Simulation summary

Within PBEsol ΔSCF on r²SCAN+rVV10 geometries, an S atom (bonded to 2 C) of gaseous diethyl sulfide (Et2S) (molecule in vacuo) is found to have a binding energy E$_{b}$ of the sulfur 2p3/2 level with respect to the vacuum level on a scale anchored to one measured peak of 168.53 eV and a S 2p3/2 binding energy shift relative to S bonded to 2 H in gas-phase H$_{2}$S of -1.67 eV.
Within RPBE//rev-vdW-DF2, a layer of adsorbed C5H5 on a Co(0001) slab (simulation cell of 0.85 nm² in the surface plane) (remark: not checked against measurements; a forced packing, past saturation) is found to have an average formation energy per adsorbed species at 4.7 per square nanometre, relative to CH$_{4}$ and H$_{2}$ in the gas phase of 7.60 eV.